Calculated properties

crystal & space group & case & functional & remark & result \\
\hline
MgZrAg(101) & P4/nmm & 12.6 Å thick layer & DFT (LDA) & doubtful: it includes the strain energy of another functional's geometry & surface energy 1.5 J/m2 \\
PtSiS(100) & Pca2_1 & 11.5 Å thick layer & WC & - & ionization energy 5.1 eV \\
ReGa3(100) & P4_2/mnm & 12.9 Å thick layer & BEEF-vdW & doubtful: it includes the strain energy of another functional's geometry & surface energy 1.5 J/m2 \\
HoAgTe2 & P-421m & - & MGGAC & - & largest spin moment on one atom 3.863 μB \\